First-principles data

CHGNet 0.3.0 (machine-learned potential) gives sinoite (Si2N2O) (+3% (100) biaxial strain, out-of-plane dimension fixed) an E(ε) − E(0) of 21.67 meV per atom and an average in-plane stress (tensile positive) of 9.262 GPa. DFT-PBEsol predicts that Al4PAs2Sb in #25 ((001)-plane biaxial strain: +2%) has an E(ε) − E(0) of 5.757 meV per atom and an average in-plane stress (tensile positive) of 1.927 GPa. MACE-MPA-0 (machine-learned potential) predicts that Hf2GeSiO8 in #82 (+3% (110) biaxial strain, out-of-plane dimension fixed) has an E(ε) − E(0) of 25.86 meV per atom and an average in-plane stress (tensile positive) of 12.39 GPa. PET-OMat-S (machine-learned potential) gives Sc3Al2N5 in R-3m (+0.75% uniaxial strain along [11-20]) an E(ε) − E(0) of 0.629 meV per atom and a uniaxial normal stress (compression negative) of 2.551 GPa.